| Formula | Space group | System | Method | Result |
|---|---|---|---|---|
| Cs3NiO3 | P-1, triclinic | - | r2SCAN+U | E_form -1.3 eV/atom |
| Cu3Sb4Sc3 | I-43d, cubic | temperature: 300, bands: hse06, carriers: holes, doping: 19 | phonons at Γ and the response to a field (r2SCAN) | static permittivity entered in the AMSET transport calculation 44.1; effective polar phonon frequency in energy units 20 meV |